According to harmonic transition-state theory on RPBE//rev-vdW-DF2, the reaction MoCp2Cl2* → MoCp2Cl* + Cl* on Mo(110) precovered with 1.7 (Cp) per nm² (1.75 nm² cell) (remark: an adsorbed state may be short-lived; the path may rise further; only an estimate, as no saddle converged; may be too fast, as any rise to the separated fragments isn't counted; further bonds break past the saddle) has a lg(k_fwd/s⁻¹) at 200 °C of 7.2, a lg(k_fwd/s⁻¹) at 300 °C of 8.2 and a lg(k_fwd/s⁻¹) at 400 °C of 8.9.
According to harmonic transition-state theory on rev-vdW-DF2, the reaction Ru(CH2CHCH2)2(cod)* → Ru(CH2CHCH2)(CH2CHCH)(cod)* + H* on Ru(0001) precovered with 7.5 CO per nm² (1.59 nm² cell, cod: 1,5-cyclooctadiene) (remark: this method missed its lab check on clean surfaces' barriers; may be too fast, as any rise to the separated fragments isn't counted) has a lg(k_fwd/s⁻¹) at 200 °C of 8.0, a lg(k_fwd/s⁻¹) at 300 °C of 8.9 and a lg(k_fwd/s⁻¹) at 400 °C of 9.5.
At the harmonic transition-state theory on optB88-vdW//rev-vdW-DF2 level, the reaction CH2CCHCHCHCCH* → CHCCHCHCHCCH* + H* on Rh(100) (remark: the same calculation in rev-vdW-DF2 missed its lab check on barriers) shows a lg(k_fwd/s⁻¹) at 200 °C of 10.7, a lg(k_fwd/s⁻¹) at 300 °C of 11.1, a lg(k_fwd/s⁻¹) at 400 °C of 11.4, a base-10 logarithm of the per-site reverse rate constant in s⁻¹ at 300 °C and unit coverages of 6.8 and a log10 of the reactive sticking probability at 300 °C of 0.0.
According to harmonic transition-state theory on r²SCAN+rVV10//rev-vdW-DF2, the reaction HCOOH* + Cl* → HCOO* + HCl* on Ir(111) precovered with 7.8 Cl per nm² (1.03 nm² cell) (remark: the same calculation in rev-vdW-DF2 missed its lab check on clean surfaces' barriers; the search may have missed a lower arrangement of the layer) has a log₁₀(k1/s⁻¹), forward step, per site with θ = 1 for each adsorbed reactant, T = 200 °C of 5.4, a log₁₀(k1/s⁻¹), forward step, per site with θ = 1 for each adsorbed reactant, T = 300 °C of 6.1, a log₁₀(k1/s⁻¹), forward step, per site with θ = 1 for each adsorbed reactant, T = 400 °C of 6.6 and a base-10 logarithm of the per-site reverse rate constant in s⁻¹ at 300 °C and unit coverages of 7.3.